DFT results

[DFT (PBEsol)] CdMgZn₂Te₄ [I4̄]: hole effective mass m_h* harmonically averaged over directions = 0.225 mₑ, Voigt–Reuss–Hill shear modulus = 17.30 GPa, VRH Young's modulus = 45.89 GPa, elastic constant C11 = 59.41 GPa, elastic constant C12 = 36.87 GPa